Simulation summary

ωB97M-V/SMD//B3LYP-D4 predicts that the aqueous cleavage of the Si-Si bond of SiF2-Si on an edge of a ten-atom cage cut from silicon and capped with H, as on a (100) face (a cluster model of silicon) by acid hydrolysis with H3O⁺ (3 additional explicit H₂O, etchant at 1 mol L⁻¹, associative reaction path) (remark: this method missed its lab check; no saddle was found, so a constrained structure stands in for it; probably too high, as the hydronium must stay beside the bond) has an Eel(TS1, Si-O formation) − Eel(separated reactants) of 11.7 kJ/mol and an electronic energy of the third transition state relative to the separated reactants (Si-Si breaks) of 58.8 kJ/mol. ωB97M-V/SMD//B3LYP-D4 predicts that the aqueous reaction between the HF2⁻ anion and SiH(SiH3)F-H (a cluster analogue of silicon) that breaks the Si–H bond (3 additional explicit H₂O, etchant at 1 mol L⁻¹, associative reaction path) (remark: this method missed its lab check; no saddle was found, so a constrained structure stands in for it) has an Eel(TS1, Si-F formation) − Eel(separated reactants) of -18.0 kJ/mol.